Sr2Pd6GeSb (C2/m) / DFT-r2SCAN / n(Pd 4d) per atom summed over filled states: 9.5 / Pd 4d-band center vs. EF (occupied states): -2.83 eV / n(Ge 4s) per atom summed over filled states: 1.4 / Ge 4s-band center vs. EF (occupied states): -9.26 eV / n(Ge 4p) per atom summed over filled states: 3.0 / Ge 4p-band center vs. EF (occupied states): -3.24 eV
Sr2NiPt3Ga4 (P-4m2) / DFT-r2SCAN / n(Ni 3d) per atom summed over filled states: 9.0 / Ni 3d-band center vs. EF (occupied states): -1.64 eV / n(Pt 5d) per atom summed over filled states: 9.1 / Pt 5d-band center vs. EF (occupied states): -3.61 eV / n(Ga 4s) per atom summed over filled states: 1.3 / Ga 4s-band center vs. EF (occupied states): -6.68 eV
LaAu5In (I-4m2) / DFT-r2SCAN / n(In 5s) per atom summed over filled states: 1.3 / In 5s-band center vs. EF (occupied states): -6.32 eV / n(In 5p) per atom summed over filled states: 2.4 / In 5p-band center vs. EF (occupied states): -3.99 eV
Hg3Te2Cl2 (I213) / r2SCAN+rVV10 / n(Cl 3p) per atom summed over filled states: 5.8 / occupied Cl 3p band centre relative to the VBM: -1.40 eV